First-principles data

potassium blue bronze (Mo10K3O30) was studied in PBE+U, where its total magnetic moment per atom equals 0.02 μB per atom.
galaxite (Al2MnO4) was studied in r2SCANh (remark: in its own antiferromagnetic order), where its total magnetic moment per atom equals 0.00 μB per atom.
Within PBE0, L12 Fe3Pt in Pm-3m is found to have a total magnetic moment per atom of 2.44 μB per atom. In experiments on it, the saturation moment per atom is 2.2 μB (Cu3Au (L1_2) type, ordered, extrapolated to 0 K, magnetization).
Within r2SCAN+D4, OsO2 in P42/mnm is found to have a total magnetic moment per atom of 0.00 μB per atom.
Within rev-vdW-DF2, tetragonal VEuO4 in I4_1/amd is found to have a total magnetic moment per atom of 1.00 μB per atom.
Within r2SCAN+rVV10, orthorhombic CuRb2Cl4 in Cmce is found to have a total magnetic moment per atom of 0.14 μB per atom.
L21 SnMnNi2 was studied in PBE+D3, where its total magnetic moment per atom equals 1.01 μB per atom. Measurements on it find a saturation moment per atom of 1.02 μB.
orthorhombic IrSi was studied in MS2, where its total magnetic moment per atom equals 0.00 μB per atom.
Within PBE, ScCo2 in Fd-3m is found to have a total magnetic moment per atom of 0.59 μB per atom.
Within B3LYP, rock-salt EuO is found to have a total magnetic moment per atom of 3.50 μB per atom. Experimentally, it has a saturation moment per atom of 3.4 μB (ground state).
Within HSEsol, orthorhombic Au2V in Cmcm (remark: in its own antiferromagnetic order) is found to have a total magnetic moment per atom of 0.00 μB per atom.
layered perovskite RuSr2O4 was studied in optB86b-vdW, where its total magnetic moment per atom equals 0.00 μB per atom.
CdI2-type TiTe2 was studied in HSEsol, where its total magnetic moment per atom equals 0.00 μB per atom.
Within PBE, hexagonal FeGe in P6/mmm (remark: in its own antiferromagnetic order) is found to have a total magnetic moment per atom of 0.00 μB per atom. Measurements on FeGe (B20, P213) find a saturation moment per atom of 0.5 μB (bulk, field-saturated helimagnet).
ScRh3 in Pm-3m was studied in B3LYP, where its total magnetic moment per atom equals 0.00 μB per atom.
Within LDA, β-AuTi3 is found to have a total magnetic moment per atom of 0.00 μB per atom.
Within rev-vdW-DF2, B2 AlRu is found to have a total magnetic moment per atom of 0.00 μB per atom.
cubic MnKCs2F6 in Fm-3m was studied in B3LYP, where its total magnetic moment per atom equals 0.40 μB per atom.
bcc V was studied in r2SCAN+rVV10, where its total magnetic moment per atom equals 0.00 μB per atom.
spessartine garnet Al2Mn3Si3O12 was studied in revPBE+D3 (remark: D3 may have made this false; in its own antiferromagnetic order), where its total magnetic moment per atom equals 0.00 μB per atom.
perovskite CrSmO3 was studied in AM05 (remark: in its own antiferromagnetic order; 4f moments left out), where its total magnetic moment per atom equals 0.00 μB per atom.
rock-salt CoO was studied in PBE+D3 (remark: D3 may have made this false; in its own antiferromagnetic order), where its total magnetic moment per atom equals 0.00 μB per atom.
Within vdW-DF2, Pd2TiIn in Fm-3m is found to have a total magnetic moment per atom of 0.00 μB per atom.
monoclinic CrP4 in C2/c was studied in HSE06 (remark: in its own antiferromagnetic order), where its total magnetic moment per atom equals 0.00 μB per atom.
Within r2SCAN+rVV10, C15 Co2Hf in Fd-3m is found to have a total magnetic moment per atom of 0.68 μB per atom.
Within optB86b-vdW, fcc Ni is found to have a total magnetic moment per atom of 0.64 μB per atom. Measurements on Ni (Fm-3m) find a saturation moment per atom of 0.6 μB (bulk).
hcp Sc was studied in SCAN, where its total magnetic moment per atom equals 0.65 μB per atom.
Within PBE, cubic TaYbBa2O6 in Fm-3m is found to have a total magnetic moment per atom of 0.10 μB per atom.
AlMnCu2 Heusler alloy was studied in rVV10, where its total magnetic moment per atom equals 0.86 μB per atom. As measured, it has a saturation moment per atom of 1.02 μB (0 K).
rhombohedral BiFeO3 in R3c was studied in PBE+U (remark: in its own antiferromagnetic order), where its total magnetic moment per atom equals 0.00 μB per atom. Experimentally, BiFeO3 (perovskite) has a saturation moment per atom of 0.01 μB (in a saturating field, 5 K, weak ferromagnetism of canted antiferromagnet, epitaxial film, SQUID magnetometry).
Within PBE+D3, orthorhombic NiCeC2 in Amm2 (remark: in its own antiferromagnetic order) is found to have a total magnetic moment per atom of 0.00 μB per atom.
Within BEEF-vdW, NiSO4·H2O in C2/c (remark: in its own antiferromagnetic order) is found to have a total magnetic moment per atom of 0.00 μB per atom.